First-principles data

| Compound | Space group | Case | Functional | Result |
|---|---|---|---|---|
| hexagonal SrRh$_6$SiAs$_3$(0001) surface | P$\bar{6}$m2 | top layer SrRh$_3$Si, then Rh$_3$As$_3$ and, on the other side, top layer Rh$_3$As$_3$, then SrRh$_3$Si | DFT-r2SCAN | mean specific surface energy 1.63 J/m2; mean direction-averaged surface stress (tensile positive) 2.0 N/m |
| orthorhombic SeS(010) surface | Fddd | top layer S, then 2 Se, from the bulk band edges | DFT-HSE06 | conduction band minimum below the vacuum level 3.77 eV |